Calculated properties

According to r2SCAN+rVV10, epitaxial Zn strained to the in-plane lattice of Ir(100) (2 monolayers) has an electronic work function (EWF) of 4.49 eV, a nearest-neighbor distance from the first layer to substrate Ir of 2.65 Å, a Bader charge per atom in the first layer of 0.32 e and a magnitude of the Hirshfeld spin moment per top-layer atom of 0.00 Bohr magnetons.